Computed values

Compound, Case, Method, Remark, Result
"Si(110), with one H on each top Si atom", "etch step (*Si)(*SiH)Si(OH)2 + H2O(g) → (*Si)Si(OH)3 + *SiH2 (H2O breaking the Si-Si chain bond; once the site has reacted with 1 H2O), 1.25 nm² cell", RPBE//r²SCAN+rVV10, not checked against measurements, energy of adsorption before reaction (negative = favourable) -0.20 eV; product energy minus the sum of the isolated reactant energies 0.44 eV
F-terminated Ge(110) (one F per surface Ge atom), "etch step (*Ge)GeF3 + HF(g) → *GeH + GeF4(g) (HF breaking the last Ge-Ge back bond; once the site has reacted with 2 F2), 1.36 nm² cell", r²SCAN+rVV10, not checked against measurements, energy of adsorption before reaction (negative = favourable) -0.27 eV